First-principles data

[PBEsol] ordered Ge0.625Si0.375 (P3m1), +3.6% uniaxial strain parallel to [1-100]: lowest optical phonon frequency at Γ (imaginary shown as negative) = 49.62 cm⁻¹
[MACE-MPA-0 (machine-learned potential)] Co3Ir2Si10 (C2/m): lowest optical phonon frequency at Γ (imaginary shown as negative) = 42.38 cm⁻¹